Computed values

We ran r²SCAN on a ZrMnSi2(001) slab in Immm, #71 and found that its surface energy γ is 1.98 J m⁻².